First-principles data

Formula  Case  Method  Remark  Result
F-doped amorphous Ga-Zn-O (one F_O, Ga:Zn = 5:1)  charge: +1, species: fluoride, F neighbors: Ga 1.85 Å, Ga 2.04 Å  r2SCAN meta-GGA  a learned potential made the glass  highest defect-mode frequency in the harmonic, fixed-host approximation 460 cm-1; Bader charge on that F atom -0.76 e
amorphous gallium zinc oxide (Ga:Zn = 1:5 in atomic ratio) with interstitial chlorine  charge -1, as a chloride ion, with Cl bonded to Zn at 2.38 Å, Zn at 2.41 Å, Zn at 2.67 Å  r2SCAN meta-GGA  a learned potential made the glass  highest defect-mode frequency in the harmonic, fixed-host approximation 253 cm-1; Bader charge on that Cl atom -0.66 e
amorphous indium zinc oxide (In:Zn = 2:1 in atomic ratio) with interstitial fluorine  charge state -1, fluoride ion, bond lengths F–Zn 2.07 Å, F–In 2.18 and 2.47 Å  r2SCAN meta-GGA  a learned potential made the glass  highest defect-mode frequency in the harmonic, fixed-host approximation 367 cm-1; Bader charge on that F atom -0.80 e
F at an interstitial site in amorphous In-Ga-Zn oxide (In:Ga:Zn = 1:4:1 at. ratio)  fluorine incorporated as fluoride, bridging gallium (1.88 Å) and indium (2.18 Å), defect charge -1  r2SCAN meta-GGA  a learned potential made the glass  highest defect-mode frequency in the harmonic, fixed-host approximation 459 cm-1; Bader charge on that F atom -0.79 e
O at an interstitial site in amorphous In-Ga-Zn oxide (In:Ga:Zn = 2:1:2 at. ratio)  charge -2, as an oxide ion, with O bonded to Ga at 1.95 Å, In at 2.13 Å, In at 2.19 Å  r2SCAN meta-GGA  a learned potential made the glass  highest defect-mode frequency in the harmonic, fixed-host approximation 504 cm-1; Bader charge on that O atom -1.31 e
amorphous indium gallium oxide (In:Ga = 3:1 in atomic ratio) with interstitial chlorine  charge -1, as a chloride ion, with Cl bonded to In at 2.56 Å, In at 2.60 Å  r2SCAN meta-GGA  a learned potential made the glass  highest defect-mode frequency in the harmonic, fixed-host approximation 276 cm-1; Bader charge on that Cl atom -0.68 e
F-doped amorphous Ga-Zn-O (one F_O, Ga:Zn = 1:2)  charge -1, as a fluoride ion, with two electrons trapped near it, with F bonded to Ga at 1.87 Å, Zn at 2.16 Å, Zn at 2.28 Å  r2SCAN meta-GGA  a learned potential made the glass  highest defect-mode frequency in the harmonic, fixed-host approximation 452 cm-1; Bader charge on that F atom -0.81 e
oxygen interstitial (O_i) in a-InGaZnO4 quenched at a rate of 3 K/ps  charge -2, as an oxide ion, with O bonded to Ga at 1.87 Å, Zn at 2.00 Å, In at 2.14 Å  r2SCAN meta-GGA  a learned potential made the glass  highest defect-mode frequency in the harmonic, fixed-host approximation 577 cm-1; Bader charge on that O atom -1.31 e